Q: What does PBEsol give for the Ni5Ge(100) surface (C2/m) (film 7.4 angstroms in thickness)?
A: The electronic DOS in a window of about ±0.2 eV centered on the Fermi energy is 1.391 states/eV per atom, the spin polarization ratio near the Fermi energy is -47.86 % and the largest on-site spin moment is 0.387 Bohr magnetons.

Q: What does PBEsol0 give for an Au_Se center (4-fold site) in Bi2Se3O10 (C2/c) (1-in-6 replacement)?
A: The calculated largest energy gap near the Fermi level is 2.152 eV, the calculated HOMO-LUMO gap is 1.857 eV, the total spin magnetic moment of the cell is 3 Bohr magnetons and the largest on-site spin moment is 0.682 Bohr magnetons.

Q: What does PBEsol give for a neutral Ni_Mn center (next to 6 Fe, 3 Mn, 1 Ni and 2 Pt) in Mn2Fe3PtNi2 (Pm) (supercell of 32 atoms) (remark: doubtful: the cells may be in different spin or electronic states, so their differences needn't come from the stated change)?
A: The electronic DOS in a window of about ±0.4 eV centered on the Fermi energy is 1.133 states/eV per atom and the spin polarization ratio near the Fermi energy is -14.22 %.

Task: estimate the PBEsol result for Ti4NbCo5 (P4/mmm).
Answer: cell volume per atom 12.8 Å3/atom

Q: What does r2SCAN give for calcium zirconium trioxide (R3c)?
A: The E_f is -3.63 eV per atom.
Experimentally, CaZrO3 (Pnma) has a formation enthalpy of -1766.9 kJ/mol (298 K).

Task: estimate the PBEsol result for stannite Ag2CdGeSe4 (remark: without LO-TO splitting).
Answer: highest optical phonon frequency at Γ 261 cm-1

Q: What does B3LYP give for MgCu2P2O8 (P1)?
A: The calculated HOMO-LUMO gap is 3.523 eV and the largest on-site spin moment is 0.774 Bohr magnetons.

Q: What does PBEsol give for MnCo2Ge (I4/mmm)?
A: The cell volume per atom is 11.3 Å3/atom.

Task: estimate the BEEF-vdW result for a Fe_Ru center (site 1 of 2) in Ca2Ru2O7 (Imma) (1-in-8 replacement) (remark: doubtful: it includes the strain energy of another functional's geometry).
Answer: substitution energy 0.34 eV

Task: estimate the SG4 result for the RbZnP(11-20) surface (P-6m2) (film 12.2 angstroms in thickness).
Answer: calculated band gap E_g 1.25 eV

Task: estimate the BLYP result for the lead monoselenide(11-20) surface (P63/mmc) (film 6.3 angstroms in thickness).
Answer: electron work function 4.24 eV

Q: What does r2SCAN give for a neutral Zr_Ti center in ordered Zr0.75Ti0.25N (P-1) (supercell of 32 atoms)?
A: The mean radial displacement of the defect's first coordination shell (positive outward) is 0.047 angstrom and the largest atomic shift in the host crystal is 0.052 angstrom.

Task: estimate the PBEsol result for a neutral Ga_i center in ScRhGaAl4 (P4/mmm) (supercell of 28 atoms) (remark: doubtful: a label or description may not fit the structure that was computed).
Answer: electronic DOS in a window of about ±0.4 eV centered on the Fermi energy 0.377 states/eV per atom

Task: estimate the MACE-MPA-0 (machine-learned potential) result for ordered Hf0.75Ti0.25S2 (R-3m).
Answer: speed of sound (shear waves, polycrystal) 2.397 km s⁻¹ and elastic Debye temperature θ_D 280.5 K

Task: estimate the r2SCAN+rVV10 result for a Br_Ge center in half-Heusler TiPtGe (1-in-8 replacement).
Answer: substitution energy 3.75 eV

Task: estimate the RPA@r2SCAN result for germanium diarsenide (C2/m) (remark: doubtful: it includes the strain energy of another functional's geometry).
Answer: alloy formation energy referenced to the R-3m phases of germanium and arsenic -40.82 meV atom⁻¹